Calculated properties

According to r²SCAN, α-RuP4 (P21/c, monoclinic) has a density of 4.57 g/cm³, an energy above competing phases of 359 meV/atom, a cohesive energy of 4.14 eV/atom and a states at Fermi level of 0.36 per eV per atom. Experimentally, it has a density of 4.86 g/cm³ (r (CdP4 type), 298 K, X-ray density).

At the GGA-PBE level, NdMgZn2 (Fm-3m, cubic) shows a density of 5.84 g/cm³, an energy above competing phases of -62 meV/atom and a states at Fermi level of 0.40 per eV per atom.

According to r²SCAN, VGa3 (C2/m, monoclinic) has a density of 7.16 g/cm³, an energy above competing phases of 108 meV/atom, a cohesive energy of 3.42 eV/atom and a states at Fermi level of 0.37 per eV per atom.

According to r²SCAN, Mn2TiGe (Fm-3m, cubic) has a density of 6.83 g/cm³, an energy above competing phases of 160 meV/atom, a cohesive energy of 4.03 eV/atom and a states at Fermi level of 0.56 per eV per atom.

At the r²SCAN level, LiNi2Be (Fm-3m, cubic) shows a density of 5.93 g/cm³, an energy above competing phases of 94 meV/atom, a cohesive energy of 3.81 eV/atom and a states at Fermi level of 0.37 per eV per atom.

At the r²SCAN+rVV10 level, LiAgIn2Se4 (P2221, orthorhombic) shows a density of 5.12 g/cm³, an energy above competing phases of 2 meV/atom and a cohesive energy of 3.37 eV/atom.

At the r²SCAN level, La2Ni2O5 (P4/mmm, tetragonal) shows a density of 7.09 g/cm³, an energy above competing phases of 95 meV/atom and a cohesive energy of 5.96 eV/atom.

According to r²SCAN+U, BaMoF4 (I4/mcm, tetragonal) has a density of 4.71 g/cm³ and an energy above competing phases of 124 meV/atom.

According to r²SCAN, BeGaBS4 (I-4, tetragonal) has a density of 3.05 g/cm³, an energy above competing phases of 16 meV/atom and a cohesive energy of 4.33 eV/atom.

At the r²SCAN level, MnFeAl2 (I4/mmm, tetragonal) shows a density of 5.12 g/cm³, an energy above competing phases of -7 meV/atom, a cohesive energy of 4.06 eV/atom and a states at Fermi level of 0.48 per eV per atom.

According to GGA-PBE, CaBeF4 (Cmcm, orthorhombic) has a density of 2.47 g/cm³, an energy above competing phases of 8 meV/atom and a cohesive energy of 5.29 eV/atom.

At the r²SCAN+U level, cubic SrMnO3 shows a density of 5.78 g/cm³ and an energy above competing phases of 40 meV/atom.